{"compound": "hexagonal Cs4Na2BiAs", "space_group": "#187", "method": "r2SCAN shifted to the HSE06 gap+SOC", "refractive index at long wavelengths": 2.85, "electronic permittivity": 8.12, "refractive index at 589 nm": 2.56, "birefringence at long wavelengths": 0.187, "birefringence at 589 nm": 0.114, "onset of direct absorption at 1 per μm [eV]": 0.81}
{"compound": "C12H19N3O4", "space_group": "Pc", "method": "r2SCAN+rVV10 shifted to the HSE06 gap", "refractive index at long wavelengths": 1.79, "electronic permittivity": 3.20, "refractive index at 589 nm": 1.95, "birefringence at long wavelengths": 0.356, "birefringence at 589 nm": 0.557, "Abbe number": 3.6}
{"compound": "monoclinic RbTlBeF4", "space_group": "#11", "method": "r2SCAN shifted to the HSE06 gap", "refractive index at long wavelengths": 1.56, "electronic permittivity": 2.45, "refractive index at 589 nm": 1.58, "birefringence at long wavelengths": 0.009, "birefringence at 589 nm": 0.011, "Abbe number": 41}
{"compound": "trigonal Sr4ScRh2O9", "space_group": "#150", "method": "r2SCAN shifted to the HSE06 gap", "refractive index at long wavelengths": 2.27, "electronic permittivity": 5.17, "refractive index at 589 nm": 1.96, "birefringence at long wavelengths": 0.526, "birefringence at 589 nm": 0.362, "onset of direct absorption at 1 per μm [eV]": 1.66}